First-principles data

compound, system, method, remark, result
amorphous SiO2 with 4.1 OH per 100 Å² of surface, "reaction C2H3O2* + H2O → AcOH + OH* at a full inhibitor layer of acetic acid (bound by AcOH + OH* → C2H3O2* + H2O; 3.4 per nm²), 1.45 nm² periodic slab model", rev-vdW-DF2//r2SCAN+rVV10, r2SCAN+rVV10 missed its lab check on layers' densities and losses; one patch of a glass that a learned potential made; the saddle covers only part of the step; the slab has a lower form, "E_TS − E_IS, with the adsorbed state as initial state (IS) 0.53 eV; ΔE_TS (vs. separated reactants) -0.03 eV"
Si(111):H (1 H per top Si), "etch step (*Si)SiHF2 + H2O(g) → *SiH + SiHF2(OH)(g) (H2O breaking the last Si-Si back bond), lateral cell size: 1.15 nm²", rev-vdW-DF2//r2SCAN+rVV10, r2SCAN+rVV10 missed its lab check on barriers, "E(TS) − E(adsorbed reactants) 1.24 eV; transition state energy E_TS referenced to the free reactants 1.04 eV; E(TS) − E(adsorbed products) 2.07 eV; effective barrier (largest energy rise from an earlier to a later state along the pathway, including desorption) 1.24 eV"